Calculated properties

- ordered Sb2Se2Te0.5S0.5 [#10], -1.5% biaxial strain in the (001) plane, other dimensions held: HSE06+D3(BJ) energy relative to the unstrained cell 5.245 meV/atom, mean in-plane stress, positive in tension -1.901 GPa
- rhombohedral BiAlO3, +2.4% biaxial strain in the (11-20) plane: TM energy relative to the unstrained cell 10.35 meV/atom, mean in-plane stress, positive in tension 6.393 GPa
- RhGaS [#31], +2% uniaxial strain along [010]: rMS-RPBEl energy relative to the unstrained cell 3.296 meV/atom, uniaxial stress, positive in tension 3.249 GPa
- Cd3Se2Te [#156], +3% biaxial strain in the (0001) plane: WC energy relative to the unstrained cell 12.33 meV/atom, mean in-plane stress, positive in tension 2.110 GPa
- rocksalt CaO, -1% biaxial strain in the (111) plane: rigid-ion Morse (force field) energy relative to the unstrained cell 1.572 meV/atom, mean in-plane stress, positive in tension -1.875 GPa
- CdZn5S4Se2 [#156], +3.38% shear strain between [11-20] and [1-100]: Stillinger-Weber (force field) energy relative to the unstrained cell 2.488 meV/atom, shear stress 1.089 GPa
- RbAlPH [#186], +1.5% biaxial strain in the (0001) plane: PET-OMAD-S (machine-learned potential) energy relative to the unstrained cell 2.956 meV/atom, mean in-plane stress, positive in tension 1.450 GPa
- tetragonal zircon BiVO4, +3% uniaxial strain along [001]: PET-OMAD-S (machine-learned potential) energy relative to the unstrained cell 7.584 meV/atom, uniaxial stress, positive in tension 5.510 GPa
- wurtzite BeO [#186], +1.5% biaxial strain in the (11-20) plane, other dimensions held: SCAN energy relative to the unstrained cell 4.639 meV/atom, mean in-plane stress, positive in tension 8.155 GPa
- ordered SnSe0.5S1.5 [#166], -1.2% biaxial strain in the (0001) plane: MACE-MPA-0 (machine-learned potential) energy relative to the unstrained cell 1.976 meV/atom, mean in-plane stress, positive in tension -1.084 GPa
- Cu3AsTe2Se2 [#5], +3% uniaxial strain along [001]: SevenNet-l3i5 (machine-learned potential) energy relative to the unstrained cell 1.807 meV/atom, uniaxial stress, positive in tension 0.829 GPa
- BeZnSe2 [P-4m2], -2% uniaxial strain along [001]: PBEsol energy relative to the unstrained cell 1.835 meV/atom, uniaxial stress, positive in tension -1.365 GPa
- 2H-SiC [#186], +1% uniaxial strain along [11-20], other dimensions held: Tersoff (force field) energy relative to the unstrained cell 1.628 meV/atom, uniaxial stress, positive in tension 5.140 GPa
- SrCoF6 [#166], +2.25% uniaxial strain along [1-100]: PET-OMat-S (machine-learned potential) energy relative to the unstrained cell 0.438 meV/atom, uniaxial stress, positive in tension 0.402 GPa
- K2Li2SnTe4 [Fmm2], +3.6% biaxial strain in the (001) plane, other dimensions held: r2SCAN energy relative to the unstrained cell 10.80 meV/atom, mean in-plane stress, positive in tension 1.370 GPa
- ordered MgS0.25Se0.75 [#221], +0.8% uniaxial strain along [110]: PET-OMAD-S (machine-learned potential) energy relative to the unstrained cell 0.399 meV/atom, uniaxial stress, positive in tension 0.830 GPa
- delafossite CuAlO2 [R-3m], +1% biaxial strain in the (10-10) plane: r2SCAN energy relative to the unstrained cell 3.021 meV/atom, mean in-plane stress, positive in tension 4.799 GPa
- full-Heusler MnCo2Al, +1.6% biaxial strain in the (001) plane, other dimensions held: HSE12s (remark: doubtful) energy relative to the unstrained cell 4.695 meV/atom, mean in-plane stress, positive in tension 3.236 GPa
- rocksalt TiN, +2.4% biaxial strain in the (111) plane: MACE-MPA-0 (machine-learned potential) energy relative to the unstrained cell 15.35 meV/atom, mean in-plane stress, positive in tension 10.60 GPa
- Pd2CuSn [#139], -3% biaxial strain in the (010) plane: r2SCAN+SOC (remark: doubtful) energy relative to the unstrained cell 8.840 meV/atom
- zincblende ZnS, -3% biaxial strain in the (111) plane: PBEsol energy relative to the unstrained cell 18.73 meV/atom, mean in-plane stress, positive in tension -5.143 GPa
- Zr3Sc3Ru2Pd4 [#139], +1.6% biaxial strain in the (110) plane: r2SCAN (remark: doubtful) energy relative to the unstrained cell 7.232 meV/atom
- Pb5CdS5Se [#156], +2% uniaxial strain along [0001], other dimensions held: MACE-MPA-0 (machine-learned potential) energy relative to the unstrained cell 1.809 meV/atom, uniaxial stress, positive in tension 0.997 GPa
- BN [#42], +4.5% shear strain between [001] and [100]: LDA energy relative to the unstrained cell 19.31 meV/atom, shear stress 15.68 GPa
- Mg2Pb3S5 [#166], -2% uniaxial strain along [1-100]: LDA energy relative to the unstrained cell 2.280 meV/atom, uniaxial stress, positive in tension -1.644 GPa
- AgLi2LaP2 [P-3m1], +3% uniaxial strain along [0001]: r2SCAN+SOC energy relative to the unstrained cell 5.785 meV/atom, uniaxial stress, positive in tension 3.342 GPa
- In2Al3P4Sb [R3m], +1% biaxial strain in the (11-20) plane: PET-OMat-S (machine-learned potential) energy relative to the unstrained cell 1.967 meV/atom, mean in-plane stress, positive in tension 1.266 GPa
- beta-Ga2O3, -2.4% biaxial strain in the (100) plane: PET-OMat-S (machine-learned potential) energy relative to the unstrained cell 9.285 meV/atom, mean in-plane stress, positive in tension -5.793 GPa
- Zn2PN3 [Cmc21], -1% uniaxial strain along [100]: LDA energy relative to the unstrained cell 0.906 meV/atom, uniaxial stress, positive in tension -2.872 GPa
- ScAlN2 [C2/m], +1% uniaxial strain along [100]: PBEsol energy relative to the unstrained cell 1.336 meV/atom, uniaxial stress, positive in tension 4.551 GPa
- SrBeSbH [#156], +3% uniaxial strain along [0001], other dimensions held: SOGGA11 energy relative to the unstrained cell 3.673 meV/atom, uniaxial stress, positive in tension 1.997 GPa
- ordered In0.25Ga0.75P0.25Sb0.75 [#156], -2% uniaxial strain along [1-100]: PET-OMAD-S (machine-learned potential) energy relative to the unstrained cell 2.069 meV/atom, uniaxial stress, positive in tension -1.187 GPa